DFT results

1. Ag<sub>6</sub>La<sub>5</sub>Sc in Immm: r2SCAN Im ε<sub>inter</sub> at ħω = 3 eV 7.9, Im ε<sub>inter</sub> at ħω = 5 eV 4.8
2. Au<sub>5</sub>ScZn<sub>4</sub> in P4/mmm: r2SCAN Im ε<sub>inter</sub> at ħω = 0.5 eV 156, Im ε<sub>inter</sub> at ħω = 0.75 eV 54, Im ε<sub>inter</sub> at ħω = 1 eV 26, Im ε<sub>inter</sub> at ħω = 1.25 eV 14, Im ε<sub>inter</sub> at ħω = 1.5 eV 9.7, Im ε<sub>inter</sub> at ħω = 2 eV 12